Simulation summary

crystal; space group; case; theory; remark; result
monoclinic hafnium dioxide; P21/c; vacancy-Sn pair (V(O)–Sn(Hf)), charge -1, spin 1/2, on the O site with 3 Hf at a mean 2.08 Å, about C1 symmetry, nucleus: O with 3 Hf at 2.09 to 2.14 Å and 1 Sn at 2.44 Å, 2.44 Å from the atom with the most spin; DFT-HSE06; -; net p-electron spin within the atom's projector augmented-wave sphere 0.032 electrons
clean Ru(0001); -; "C atom (in C5O5W; bonded to O and W, and to 3 Ru of the surface) of reacted W(CO)6 (split into C5O5W (on Ru) and CO (on Ru)), adsorbate coverage of 0.99 per nm²"; RPBE ΔSCF on r2SCAN+rVV10 geometries; "its lab check passed, but had no case like this; other products may be lower"; binding energy of the C 1s photoemission line (zero at the Fermi level, calibrated using one measured line) 285.05 eV
hydroxylated wurtzite ZnO(0001) surface with 5.6 OH per nm² in bridge sites; -; "C atom (in C3H9Si; bonded to 3 H and Si; one of 3 alike) of reacted SiMe3Cl (split into C3H9Si (on O) and Cl (on Zn)), adsorbate coverage of 0.92 per nm²"; r2SCAN ΔSCF on r2SCAN+rVV10 geometries; "its lab check passed, but had no case like this; the slab has an unscreened polarization field; the slab's own field lowers the top's lines by roughly 0.2 eV against the substrate's; other products may be lower"; C 1s XPS binding energy referred to the vacuum level of the surface before adsorption and calibrated to a single measured peak 287.34 eV
SiH2F* → SiHF* + H* on Mo(110); -; -; optB88-vdW//rev-vdW-DF2; not checked against measurements; ΔE_r (each adsorbed species calculated separately) -0.38 eV
orthorhombic Hf0.5Zr0.5O2(100) slab supported on non-crystalline SiO2; -; "O atom (bonded to 1 H at 0.96 Å, 1 Si at 1.67 Å and 1 Zr at 2.32 Å; bonded to the added H; 0.9 Å into the amorphous SiO2 from the interface) at interstitial H (charge +1; 1.4 Å into the amorphous SiO2 from the interface) in a stack"; HSE06 ΔSCF; "atoms' shifts narrowly missed their lab check; one small model of the interface; the alloy is an ordered stand-in"; O 1s core-level shift relative to the same atom in the defect-free structure 3.41 eV
a-In–Ga–Zn–O with cation ratio In:Ga:Zn = 4:1:1; -; "O atom (bonded to 4 In and 1 Zn; 3.77 Å from the defect) at interstitial H (charge +1; as a hydroxyl; nearest metals In at 2.7 Å, Ga at 2.7 Å, In at 2.7 Å, In at 2.8 Å and In at 2.9 Å)"; LAK on r2SCAN geometries; "such values missed their lab check; a learned potential made the glass"; nuclear quadrupole coupling constant C_Q of ¹⁷O 0.69 MHz
α-cristobalite SiO2(101) with 4.9 single silanols per nm²; -; "surface O atom (bonded to H, and to C of the adsorbate; accepting an H bond from O, donating an H bond to O; 1.3 Å above the adsorbate-free surface's top heavy atom) beside reacted butanal (turned into C4H9O2 (with OH from the slab, on Si)), coverage 0.61 per nm²"; HSE06 ΔSCF on r2SCAN+rVV10 geometries; "its lab check passed, but had no case like this; other products may be lower"; "O 1s XPS binding energy referred to the vacuum level of the surface before adsorption and calibrated to a single measured peak 538.50 eV; O 1s BE shift from the substrate signal 0.54 eV"
Mo(CO)2 adsorbate on the mixed molybdenum/nitrogen termination of beta-Mo2N(001); -; -; r2SCAN+rVV10//rev-vdW-DF2; "the same calculation in rev-vdW-DF2 missed its lab check; the surface itself rearranges"; formation energy relative to Mo(s), CH4(g), H2O(g) and H2(g) 2.87 eV
the aqueous cleavage of the Si-Cl bond of SiCl3-Cl by F⁻; -; 3 further explicit waters, etchant at 1 mol/L, associative path; PBE0-D3(BJ)/SMD//B3LYP-D4; this method missed its lab check; "Gibbs energy change ΔG for forming the prereaction complex from the separated reactants at 25 °C 39.0 kJ/mol; ΔG_IM relative to the sum of the isolated reactants (adduct intermediate, T = 25 °C) -26.8 kJ/mol; G_rel(TS2) at 25 °C (Si–Cl bond rupture, isolated reactants = 0) -13.2 kJ/mol; Gibbs free energy change from the separated reactants to the product complex at 25 °C -64.5 kJ/mol"
surface step AlH2(N(CH3)2)* → AlH(N(CH3)2)* + H* on the Al/Ir-terminated IrAl(110) surface; -; -; harmonic transition-state theory on rev-vdW-DF2; "this method missed its lab check on barriers; a bond is so stretched that an adsorbate may be little more than its pieces"; "log10 of the forward rate coefficient in s⁻¹ at 200 °C 12.4; log10 of the forward rate coefficient in s⁻¹ at 300 °C 12.6; log10 of the forward rate coefficient in s⁻¹ at 400 °C 12.8; log10 of the reverse rate coefficient in s⁻¹ per surface site at 300 °C, for unit coverages of the reacting species 10.0"
interstitial oxygen in amorphous indium gallium zinc oxide (In:Ga:Zn = 1:4:1); -; at a site where it rests at charge 0 as a peroxide ion, with O bonded to Ga at 1.89 Å, In at 2.11 Å, and O bonded to Ga at 1.94 Å, Zn at 2.10 Å; DFT-r2SCAN; "a learned potential made the glass; not checked against measurements, and a related check on crystals missed; the RPA puts such levels lower in energy; one site in one model"; transition level (−2/0) below E_c 1.16 eV
gas-phase dissociative ionization e⁻ + Mo(acac)2 → Mo(acac)⁺ + acac + 2 e⁻; -; acac: acetylacetonato; PBE0-D3(BJ)//ωB97X-D3(BJ); not checked against measurements; thermodynamic energy threshold E_thr at 0 K 10.76 eV
vacancy-compensated Sc-doped Pca2₁ ZrO2, Sc on 6.25% of cation sites and vacancies on 1.56% of O sites; -; (001) film under -2% biaxial strain, one quasirandom Zr30Sc2O63 supercell, lowest of the unconstrained polarization-reversal paths found, 32 f.u. reversed; DFT (LDA); "not checked against measurements; the path passes a structure below both polar states"; polarization switching barrier 28.5 meV per formula unit
[InCl(H2O)5]²⁺ complex in water; -; octahedral, spin multiplicity 1; B3LYP-D4/C-PCM with no outer waters; -; max. harmonic vib. freq. 3798 1/cm
an isolated pair of neutral Li and Fe atoms; -; lowest electronic state found, spin-unrestricted; scalar-relativistic r2SCAN; -; "twice the total spin projection (2S_z) at 0.07 Å 1; twice the total spin projection (2S_z) at 0.1 Å 1; twice the total spin projection (2S_z) at 0.125 Å 1; twice the total spin projection (2S_z) at 0.15 Å 1; twice the total spin projection (2S_z) at 0.2 Å 1; twice the total spin projection (2S_z) at 0.25 Å 1"
single gas-phase pair of neutral Br and Ba atoms; -; lowest state found, E(AB) − E(A) − E(B); scalar-relativistic r2SCAN; not checked against measurements; "pair interaction energy at an interatomic distance of 0.3 Å 11273.3 eV; pair interaction energy at an interatomic distance of 0.35 Å 7677.7 eV; pair interaction energy at an interatomic distance of 0.4 Å 5271.8 eV; pair interaction energy at an interatomic distance of 0.45 Å 3735.0 eV; pair interaction energy at an interatomic distance of 0.5 Å 2744.4 eV; pair interaction energy at an interatomic distance of 0.6 Å 1589.6 eV"
reaction in which aqueous F⁻ cleaves the Ge-H bond of GeF3-H; -; +3 explicit H2O, 1 M etchant, associative route, 2nd alternative to the lowest route found; ωB97M-V/C-PCM//B3LYP-D4; "this method missed its lab check; rough, as a constrained structure stands in for a saddle; ωB97M-V's barriers for Ge and SiGe are far above those from measured etch rates"; free energy of activation ΔG_act (25 °C, max. rise from reactants or any prior minimum) 97.5 kJ/mol
Au_4 on 2D hexagonal BN (monolayer); -; prior to any reaction with the substrate; rev-vdW-DF2; "the same calculation in r2SCAN+rVV10 missed its lab check; the flat form may be barely stable, or a saddle"; energy of the heaped or upright form less the flat-lying form -0.57 eV
cubic yttrium(III) oxide; Ia-3; C replacing O (C(O)); DD-RSH-CAM; the host's gap may be too wide; "transition level (+2/+4) above E_v 3.76 eV; transition level (+2/+4) below E_c 3.33 eV; transition level (0/+2) above E_v 4.22 eV; transition level (0/+2) below E_c 2.86 eV; acceptor level (−1/0) above E_v 4.60 eV; acceptor level (−1/0) below E_c 2.48 eV"
amorphous RuO2 film on Ru(0001) bearing 3.8 OH/nm² (model of the native oxide on Ru); -; "tricarbonyl(trimethylenemethane)ruthenium adsorbed on a full inhibitor layer of acetic acid (bound by AcOH + OH* → C2H3O2* + H2O; 3.8 per nm²), simulation cell cross-section 1.57 nm²"; optB88-vdW//r2SCAN+rVV10; "not checked against measurements; its electronic state is in doubt; one patch of a glass that a learned potential made"; E_ads of the molecule (negative = bound) -1.01 eV
reactant complex of the gas-phase reaction Al(CH3CH(CH3)O)(CH3)2 + cyclo[OSiH2OSiH2OSiH2OSiH2] → Al(OSiH2OSiH2OSiH2OSiH2CH3)(CH3CH(CH3)O)(CH3); -; "singlet; second reactant: a molecular model of a siloxane ring of four Si; surface modeled: silica"; PW6B95-D3(BJ)//ωB97X-D3(BJ); not checked against measurements; ΔH(298 K) relative to separated reactants -101.0 kJ/mol
Sc adatom on substrate-free graphene with a 5/7-ring tilt grain boundary of misorientation 21.8°; -; -; RPBE on r2SCAN+rVV10 geometries; not checked against measurements; activation energy for penetration of the sheet from the site where it lands 5.43 eV
host O atom near the interface of a-HfO2 on a-InGaZn4O7; -; 3.1 Å into the amorphous HfO2 from interface 2, total charge +1, reaction: O-H → H on another O, sought towards the channel's middle; r2SCAN + harmonic transition-state theory; "one path at one site in one model; the products have a lower arrangement; only H's modes are counted, with one too many at the saddle; no tunnelling; not checked against measurements"; "reverse H/D kinetic isotope effect at 125 °C 2.3; reverse H/D kinetic isotope effect at 400 °C 1.5"
a-In–Ga–Zn–O with cation ratio In:Ga:Zn = 1:1:2; -; "Zn atom (neighbours O at 1.87, 1.89 and 1.94 Å; nearest metal Ga at 2.94 Å; 2.23 Å from the defect) at interstitial H (charge +1; as a hydroxyl; nearest metals Zn at 2.2 Å, Zn at 2.5 Å, In at 2.6 Å, In at 2.8 Å and In at 2.8 Å)"; HSE06 on r2SCAN geometries; "such values missed their lab check; a learned potential made the glass"; "zinc-67 quadrupolar coupling C_Q 50.6 MHz; η (EFG) 0.38"
polar orthorhombic (Pca21) ZrO2 with Ce on 9.38% of the cation sites; -; stress-free, one quasi-random Zr29Ce3O64 cell, single domain, axis 1 the long one and 3 along the polarization as counted from fluorite; DFT-PBEsol; not checked against measurements; "elastic stiffness C11 346 GPa; elastic stiffness C22 369 GPa; elastic stiffness C33 360 GPa; elastic stiffness C23 131 GPa; elastic stiffness C13 116 GPa; elastic stiffness C12 143 GPa"
transition state of the gas-phase protolysis Ir(acac)(CO)2 + CH3OH → Ir(CH3O)(CO)2 + Hacac; -; "singlet path; Hacac: acetylacetone (enol), acac: acetylacetonate"; ωB97X-D3(BJ); -; "imaginary frequency ν‡ (absolute value) 115 1/cm; Ir–H distance for the extra bond between the two reactants 2.24 Å; MBO(Ir–H) for the additional bond between reactants 1 and 2 0.16; sum of Hirshfeld charges on the atoms of the first reactant 0.14 e"
dimer-reconstructed Si0.5Ge0.5(100) bearing OH on Si and H on Ge in all dimers, in an alternating left-right pattern along the row; -; "Hf atom (in C6H18HfN3; bonded to 3 N, and to O of the surface) of the adsorbed product of the step O-H* + Hf(NMe2)4 → O-Hf(NMe2)3* + HNMe2, adsorbate coverage of 0.82 per nm²"; r2SCAN ΔSCF on r2SCAN+rVV10 geometries; "not checked against measurements; one random arrangement of the alloy; the product may have lower forms; less sure for a transition metal in a compound"; "Hf 4f7/2 BE shift vs. Hf coordinated by 4 N in a free TDMAH molecule -0.45 eV; initial-state part of the Hf 4f7/2 shift (relative to Hf bonded to 4 N in gaseous Hf(NMe2)4) 0.53 eV; final-state (screening) part of the Hf 4f7/2 shift (relative to Hf bonded to 4 N in gaseous Hf(NMe2)4) -0.98 eV"
amorphous indium-zinc oxide (5:1 In:Zn); -; O atom (bonded to 3 In at 2.12 to 2.18 Å), quenched sample no. 1, free of defects; r2SCAN with semicore states; "such values missed their lab check; a learned potential made the glass"; nuclear quadrupole coupling constant C_Q of ¹⁷O 5.87 MHz
silicon (100) surface, initially bare with p(2×2) buckled dimers, after adsorption of 0.8 × 10¹⁴ HF molecules/cm²; -; 1.18 nm^2 surface supercell; r2SCAN+rVV10; this method missed its lab check on level shifts; "HOMO level of the slab relative to vacuum -5.46 eV; conduction band edge position of the slab vs. vacuum -4.90 eV"
CHCHCHC* → CCHCHC* + H* on N/Ti-terminated TiN(100); -; -; RPBE//rev-vdW-DF2; not checked against measurements; ΔE_r (each adsorbed species calculated separately) 1.35 eV
the reaction Ta(CH3O)2(NH)* → Ta(CH3OH)(CH3O)N* on N-terminated ε-TaN(10-11); -; -; r2SCAN+rVV10//rev-vdW-DF2; this method puts whole depositions too far uphill; ΔE_r (each adsorbed species calculated separately) 1.37 eV
a-In–Ga–Zn–O with cation ratio In:Ga:Zn = 5:1:3; -; O atom (bonded to 3 In and 2 Zn at 2.01 to 2.61 Å), quenched sample no. 2, free of defects; DFT-r2SCAN; "such values missed their lab check; a learned potential made the glass"; "nuclear quadrupole coupling constant C_Q of ¹⁷O 3.51 MHz; η (EFG) 0.59"